Calculated properties

Ge3Sc2Se3Te3 in C2/m, +1.6% uniaxial strain along [001] / PBE / lattice parameter along the a axis: 12.71 Å / unit-cell edge length b: 5.778 Å / lattice constant c: 8.273 Å / ρ: 5.297 g cm⁻³ / ⟨dNN⟩: 2.793 Å / shortest center-to-vertex distance in the Sc coordination polyhedron: 2.729 Å
Li2TaNbO6 in P4/m, pressure: 4 GPa / PBEsol / lattice parameter along the a axis: 5.313 Å / lattice constant c: 3.893 Å / ρ: 5.798 g cm⁻³ / ⟨dNN⟩: 2.032 Å / shortest center-to-vertex distance in the Nb coordination polyhedron: 1.946 Å / longest Nb–X distance (X = first-shell neighbor): 1.965 Å